Calculated properties

compound; case; method; remark; segregation energy at the most stable site, relative to the most stable site in bulk Rh (negative = bound) [eV]
N-decorated Σ5(001) twist GB in fcc-Rh; solute coverage 1.38 atoms/nm²; DFT-PBEsol; the same calculation in r2SCAN missed its lab check; -0.85